Simulation summary

CdZn3Se3Te [Imm2] by vdW-DF2 → calculated band gap 0.27 eV
Sr4CaO5 [I4/m] by HISS → calculated smallest direct gap 5.758 eV